DFT results

Compound  Space group  System  Theory  Result
Sc₂Zr₃Al₃  Pm  -  r2SCAN  formation energy -0.3 eV per atom
Gd₂Zr₂O₅Se₂  I4/mmm  -  r2SCAN  ⟨V_Bader⟩(Gd) 15.4 Å^3; ⟨V_Bader⟩(Zr) 11.1 Å^3; ⟨V_Bader⟩(O) 16.3 Å^3; ⟨V_Bader⟩(Se) 27.9 Å^3
C₁₆H₁₆S₂  P2₁/c  -  r²SCAN+rVV10 shifted to the HSE06 gap  n_∞ 1.85; electronic contribution to the dielectric constant 3.41; RI at 589 nm 1.91; long-wavelength refractive-index anisotropy 0.218; birefringence (λ = 589 nm) 0.261; Abbe number V_d 16
beta-MgAgSb  P4/nmm  -  r2SCAN  interband contribution to ε_2 at 0.5 eV 3.5; interband contribution to ε_2 at 0.75 eV 1.9; interband contribution to ε_2 at 1 eV 2.3; interband contribution to ε_2 at 1.25 eV 8.4; interband contribution to ε_2 at 1.5 eV 7.1; interband contribution to ε_2 at 2 eV 21
CsKCl₂F₂  I4mm  -  r2SCAN  shortest Cl–Cl bond length 2.10 Å; Cl–F nearest-neighbor distance 2.19 Å; K–F nearest-neighbor distance 2.51 Å; Cs–F nearest-neighbor distance 2.91 Å
YZr₃Ir₂  Pmc2₁  -  r2SCAN  theoretical E_g 0.0 eV
Ir4Zn5  I4/mmm  -  r2SCAN  Drude plasma energy ħΩ_p 5.14 eV; √⟨v_F²⟩ 5.15 ×10⁵ m/s; ρ_0λ product 10.3 ×10⁻¹⁶ Ω m²; min. plasma freq. 4.98 eV; maximum plasma frequency 5.44 eV; product of resistivity and electron mean free path along the most favourable axis 9.62 ×10⁻¹⁶ Ω m²
CaPd₂In₄  Pnma  -  r2SCAN  Drude plasma energy ħΩ_p 4.31 eV; √⟨v_F²⟩ 6.19 ×10⁵ m/s; ρ_0λ product 17.5 ×10⁻¹⁶ Ω m²; min. plasma freq. 2.94 eV; maximum plasma frequency 5.79 eV; product of resistivity and electron mean free path along the most favourable axis 10.4 ×10⁻¹⁶ Ω m²
Ga₄AlSb₅  R3m  -  r²SCAN+rVV10  Pugh's ratio B/G 1.64; longitudinal speed of sound 4.38 km/s; transverse wave speed c_T 2.54 km/s; mean sound speed 2.82 km/s; Debye temperature (Θ_D) 274 K; minimum phonon thermal conductivity 0.56 W/m·K
CaAuIn4  Cmcm  -  r2SCAN  unscreened Drude plasma energy 4.65 eV; lowest of the three principal unscreened plasma energies 4.24 eV; lowest plasmon frequency 11.24 eV; plasmonic figure of merit −ε′/ε″ at 633 nm 0.61; solar absorptance α_s (opaque) 28 %; light transmittance τ_v of a 10 nm layer 17 %
FeNi4Ir  Cmmm  -  r2SCAN  DOS at E_F with SOC 0.59 per eV per atom; SOC-corrected cohesive energy 4.94 eV per atom
MnTaTe₅  Cmcm  -  r²SCAN+rVV10  Mn–Te nearest-neighbor distance 2.67 Å; Ta–Te nearest-neighbor distance 2.82 Å
Ca₂Au₃Ga₆  P6̄2m  -  r2SCAN  volume per atom 20 Å3/atom
K₃LaSb₂Te₆  C2/m  Mössbauer signal from 121Sb nuclei  r²SCAN+rVV10  δ(Sb) relative to InSb -7.28 mm/s; Sb quadrupole coupling constant 0.73 mm/s; Sb-site V_zz -1.67 ×10²¹ V/m²; asymmetry parameter of the electric field gradient at Sb 0.09
La4Sb2AsN2  C2/m  -  r²SCAN+rVV10  average interband ε₂ between 800 and 2500 nm 3.7
C₈H₆F₃NO  P1̄  -  r²SCAN+rVV10  electron occupation of the 2p subshell per carbon atom 2.5; centre of gravity of the occupied C 2p states with respect to the top of the valence band -4.54 eV; electron occupation of the 1s subshell per hydrogen atom 0.6; centre of gravity of the occupied H 1s states with respect to the top of the valence band -5.73 eV; electron occupation of the 2p subshell per oxygen atom 4.7; centre of gravity of the occupied O 2p states with respect to the top of the valence band -2.45 eV
TaRuSi  Ima2  -  r2SCAN  reflectivity at 450 nm 51 %; reflectivity at 550 nm 55 %; reflectivity at 633 nm 53 %; reflectivity at 650 nm 53 %
Ba₂AuIn₄Ge₃  P4̄m2  -  r2SCAN  DOS at E_F with SOC 0.33 per eV per atom
V₆BP₂  P6̄2m  -  r2SCAN  average QTAIM charge of V 0.84 e; average QTAIM charge of B -1.72 e; average QTAIM charge of P -1.67 e
K₂ZnMnCl₆  R3̄  -  r²SCAN+U shifted to the HSE06 gap  n_∞ 1.77; electronic contribution to the dielectric constant 3.12; RI at 589 nm 1.80; long-wavelength refractive-index anisotropy 0.008; birefringence (λ = 589 nm) 0.008; Abbe number V_d 34
Mg₃Zn₉Ga₂  Immm  -  r2SCAN  real relative permittivity (n² − k²) at 633 nm -25; ε″(633 nm) 29
Pt₇AlSi₂  I4/mmm  -  r2SCAN  reflectivity at 450 nm 58 %; reflectivity at 550 nm 60 %; reflectivity at 633 nm 58 %; reflectivity at 650 nm 58 %
MnRhVO6  P-31c  -  r²SCAN+U  electron effective mass m* 1.60 m0
BaAu2AlGe  P4/nmm  -  r2SCAN  electron occupation of the 5p subshell per barium atom 6.0; occupied Ba 5p band centre relative to E_F -13.27 eV; electron occupation of the 5d subshell per gold atom 9.6; occupied Au 5d band centre relative to E_F -4.97 eV; electron occupation of the 3p subshell per aluminum atom 2.4; occupied Al 3p band centre relative to E_F -2.96 eV